Simulation summary

Compound; System; Theory; Remark; Result
NH3 adlayer on Al-terminated Ni2Al3(10-11); periodic surface cell of 1.21 square nanometres; harmonic free energies on r2SCAN+rVV10//rev-vdW-DF2; "not checked against measurements; rough, and ignores reactions"; "coverage in equilibrium with 10 Pa of NH3 at 200 °C 0.8 per nm²; coverage in equilibrium with 10 Pa of NH3 at 300 °C 0.0 per nm²; coverage in equilibrium with 10 Pa of NH3 at 400 °C 0.0 per nm²"
O-covered Ir(100) surface (atomic O adlayer); periodic surface cell of 1.19 square nanometres; harmonic free energies on r2SCAN+rVV10//rev-vdW-DF2; rough, and ignores reactions; "coverage in equilibrium with 10 Pa of O2 at 200 °C 13.4 per nm²; coverage in equilibrium with 10 Pa of O2 at 300 °C 13.4 per nm²; coverage in equilibrium with 10 Pa of O2 at 400 °C 13.4 per nm²"